First-principles data

PdAg3 (Pmmn) by HISS -> density of states within about 0.4 eV of the Fermi energy 0.199 states/eV per atom
TaTi3Si2Ge2 (Pmm2), point defect Mo_Ta, 1 of 4 replaced by r2SCAN+SOC -> density of states within about 0.4 eV of the Fermi energy 0.523 states/eV per atom
TiNbGe (P4/nmm), Mn substituting for Ti, 1 in 8 by hybrid DFT (HSE06) -> density of states within about 0.4 eV of the Fermi energy 0.479 states/eV per atom
W2TiMoSe8 (Pmm2), point defect Br_Se (next to 1 Mo and 2 W), 1 of 16 replaced by hybrid DFT (HSE06) -> density of states within about 0.4 eV of the Fermi energy 0.213 states/eV per atom
TiVAl2 (P4/mmm) by DFT (PBEsol) -> density of states within about 0.4 eV of the Fermi energy 0.784 states/eV per atom
SrCaRuGa (Pm) by hybrid DFT (HSE06) -> density of states within about 0.4 eV of the Fermi energy 0.557 states/eV per atom, energy of mixing ΔE_mix (reference states: Sr2RuGa and Ca2RuGa, both in space group R3m) 2.723 meV atom⁻¹
InGa2Sn (P4/nmm), neutral Ga vacancy (8-fold site), 32-atom cell by hybrid DFT (HSE06) (remark: doubtful) -> density of states within about 0.4 eV of the Fermi energy 0.466 states/eV per atom
rutile-type ruthenium dioxide by DFT (r2SCAN) -> density of states within about 0.4 eV of the Fermi energy 0.601 states/eV per atom
Hf6CN (P-31c), point defect Cl_C, with 25% chlorine by DFT (PBEsol) -> density of states within about 0.4 eV of the Fermi energy 0.644 states/eV per atom
Mo2NiAl9 (P1), neutral Al vacancy (site 5 of 5), 36-atom cell by optB88-vdW (remark: doubtful: the average over energy may be far from the value at the Fermi level itself, and can even change the other way) -> density of states within about 0.4 eV of the Fermi energy 0.557 states/eV per atom
Sn2Si4CGe5 (R3), point defect Sb_Sn (next to 4 Ge), with 25% antimony by HSEsol -> density of states within about 0.4 eV of the Fermi energy 0.207 states/eV per atom
In4NPAs2 (P-42m), point defect Ge_As, 1 of 8 replaced by DFT-LDA -> density of states within about 0.4 eV of the Fermi energy 0.193 states/eV per atom
HfRh2Zn (P4/mmm), neutral point defect v_Hf, simulation box of 32 atoms by BEEF-vdW -> density of states within about 0.4 eV of the Fermi energy 0.315 states/eV per atom
D022 tantalum trialuminide by HSEsol -> density of states within about 0.4 eV of the Fermi energy 0.123 states/eV per atom
Co3IrGa4 (Pmmm) by DFT (PBEsol) -> density of states within about 0.4 eV of the Fermi energy 0.534 states/eV per atom, spin polarization ratio near the Fermi energy 6.51 %, Voigt–Reuss–Hill shear modulus 67.84 GPa, E_Hill 183.6 GPa, maximum zone-centre phonon frequency ω_max of the modelled cell 280.6 cm⁻¹, maximum local spin moment 0.224 Bohr magnetons
CaZn2Si2 (I4/mmm), Al substituting for Si, 1 in 10 by r2SCAN+SOC -> density of states within about 0.4 eV of the Fermi energy 0.174 states/eV per atom
Ta5Nb7 (Cmmm), neutral Nb-on-Ta antisite (site 2 of 3), 24-atom cell by DFT-LDA -> density of states within about 0.4 eV of the Fermi energy 1.396 states/eV per atom
LaRhGa (P4/nmm), neutral point defect Rh_La, simulation box of 24 atoms by hybrid DFT (HSE06) -> density of states within about 0.4 eV of the Fermi energy 0.506 states/eV per atom
PtRh2S4 (I41/amd) by hybrid DFT (HSE06) -> density of states within about 0.4 eV of the Fermi energy 0.410 states/eV per atom
Mg2RhSn (P63/mmc), point defect Au_Rh, 1 of 8 replaced by DFT (r2SCAN) -> density of states within about 0.4 eV of the Fermi energy 0.285 states/eV per atom
Au2Ag7 (P-31m), Ni substituting for Au, 25% Ni by r2SCAN+SOC -> density of states within about 0.4 eV of the Fermi energy 0.350 states/eV per atom
HfTi2V2N5 (I4/mmm), Zr substituting for Hf, 1 in 5 by DFT (PBEsol) (remark: doubtful: this method may have relaxed the cell to another structure than the given one) -> density of states within about 0.4 eV of the Fermi energy 0.574 states/eV per atom
Pd2ZnIn (P4/mmm) by DFT-LDA -> density of states within about 0.4 eV of the Fermi energy 0.385 states/eV per atom
MgZrRuRh (P4mm) by DFT (r2SCAN) -> density of states within about 0.4 eV of the Fermi energy 0.438 states/eV per atom
Ti7GaN2 (Fm-3m), point defect H_N, 1 of 8 replaced by HSE12 (remark: doubtful: the average over energy may be far from the value at the Fermi level itself, and can even change the other way) -> density of states within about 0.4 eV of the Fermi energy 0.533 states/eV per atom
TaRuPtPd (Pmmm), neutral point defect O_i, simulation box of 32 atoms by BEEF-vdW -> density of states within about 0.4 eV of the Fermi energy 0.614 states/eV per atom
Ir2Pt2Cu3 (P-1) by hybrid DFT (HSE06) -> density of states within about 0.4 eV of the Fermi energy 0.602 states/eV per atom
L12 VIr3 by r2SCAN-L -> density of states within about 0.4 eV of the Fermi energy 0.678 states/eV per atom
Rh4CuZnGa2 (P4/mmm), neutral point defect Rh_Zn, simulation box of 32 atoms by r2SCAN+D3(BJ)-ATM -> density of states within about 0.4 eV of the Fermi energy 0.671 states/eV per atom
Ti5Mo3C2N2 (C2), neutral Mo vacancy (next to 1 C and 2 N), 36-atom cell by BEEF-vdW -> density of states within about 0.4 eV of the Fermi energy 0.633 states/eV per atom
WCoGe (P31m), point defect Sn_Ge (9-fold site), 1 of 9 replaced by DFT (PBEsol) -> density of states within about 0.4 eV of the Fermi energy 1.014 states/eV per atom, spin polarization ratio near the Fermi energy -10.17 %, total spin moment ms of the cell 7.396 Bohr magnetons, maximum local spin moment 0.663 Bohr magnetons
ordered InP0.5Sb0.5 (P-3m1) by DFT (PBEsol) -> density of states within about 0.4 eV of the Fermi energy 0.456 states/eV per atom